First-principles data

Within LAK, Co2OTe in P21/m (remark: doubtful: it includes the strain energy of another functional's geometry) is found to have an E_form of -0.21 eV per atom.